{"formula": "non-crystalline InGaZnO4 formed by cooling at 270 kelvin per picosecond", "case": "O atom (neighbours Ga at 1.81 Å (which has 4 O), Ga at 1.82 Å (4 O), Zn at 2.00 Å (4 O); 2.37 Å from the defect) at an O vacancy (charge +2; the missing O was bonded to 1 In, 1 Ga and 1 Zn; nearest metals Zn at 2.0 Å, In at 2.3 Å, Ga at 2.5 Å, Zn at 3.1 Å and In at 3.3 Å), broadened by 1 eV, energy scale aligned to the experimental peak of ZnO", "xc": "r2SCAN with half a core hole", "remark": "not checked against measurements; a learned potential made the glass", "peak cross-section of the O K-edge absorption (1st of 2 peaks) [Mb]": 1.41, "peak cross-section of the O K-edge absorption (2nd of 2 peaks) [Mb]": 0.79}